Simulation summary

* SrMnO2I in Cmcm: HSE06 hybrid DFT computed direct gap Eg^dir 3.58 eV, bandgap calculated with spin–orbit coupling (SOC) 3.43 eV
* NaY2OsO6 in P2_1/c: r²SCAN shifted to the HSE06 gap photon energy hν at the 1 per micron onset of direct absorption 2.86 eV, computed E_onset − Eg 0.12 eV, photon energy hν at the 10 per micron onset of direct absorption 3.04 eV, optical absorption coefficient for vertical transitions at a wavelength of 589 nm 0.00 per μm, ideal solar cell efficiency η (thickness L = 0.5 μm, direct absorption) 5.1 %